DFT results

r²SCAN+rVV10 gives PtSnO4(CO2) in I4/m a net spin moment of 0.00 μB per atom.